compound, symmetry, method, mean atomic volume [Å³/atom]
Zr2Ti5N8, "P-1, triclinic", DFT (r2SCAN), 10.7